Computed values

With HSE, we obtain for a Br substitutional on O in zircon (ZrSiO4) a r_min(Br–Si), charge state q = +1 of 2.17 Å, a Δr(Br) from the lattice site, q = +1 of 0.42 Å, a r_min(Br–Zr), charge state q = -1 of 2.48 Å and a Δr(Br) from the lattice site, q = -1 of 0.32 Å.